{"formula": "ZnO", "sg": "F-43m, cubic", "case": "uniaxial strain ε = -1.2% along [001]", "experiment": "unstrained ZnO (zinc blende, F-43m): band gap 3.27 eV", "xc": "rSCAN", "computed direct gap Eg,dir [eV]": 1.109}
{"formula": "In5AlSb6", "sg": "P3m1, trigonal", "xc": "r2SCAN meta-GGA", "computed direct gap Eg,dir [eV]": 0.280}
{"formula": "MgCd3Te4", "sg": "P3m1, trigonal", "xc": "HSE06 hybrid DFT", "computed direct gap Eg,dir [eV]": 1.834}
{"formula": "CsKPdH2", "sg": "R3m, rhombohedral", "case": "in the CsRbPdH2 lattice", "xc": "HSEsol", "computed direct gap Eg,dir [eV]": 2.661}